At the r²SCAN ΔSCF level, Ba on Hf's site next to interstitial F in monoclinic HfO2 [P21/c] (charge -1, on the O site with 3 Hf at 2.04 to 2.14 Å, atom: F with 3 Hf at 2.15 to 2.67 Å, 6 O at 2.26 to 2.75 Å and 1 Ba at 2.42 Å, part of the defect) (remark: such values missed their lab check, which had only other elements) shows a core-level F 1s binding-energy shift (relative to F on O's site at charge +1) of -1.20 eV, an initial-state part of the F 1s shift (relative to F on O's site at charge +1) of -1.12 eV and a final-state (screening) part of the F 1s shift (relative to F on O's site at charge +1) of -0.08 eV.
According to HSE06 ΔSCF on r²SCAN+rVV10 geometries, an F atom (bonded to Si; F-Si 1.63 Å) of intact adsorbed SiF4 on bare m-ZrO2(-111) surface (coverage = 0.75/nm2) (remark: not checked against measurements; at best metastable, as a reacted form is lower) has a core-level F 1s binding-energy shift (relative to F bonded to Si in gaseous SiF4) of -4.10 eV.